Simulation summary

Calculations on Zn4Hg2S2TeSe3 (space group No. 8) with MACE-MPA-0 (machine-learned potential) yield a bulk modulus of 47 GPa.